## sellaite (MgF2), (110) slab, 9.8 Å slab
HSE06@PBE results
ionization potential: 10.61 eV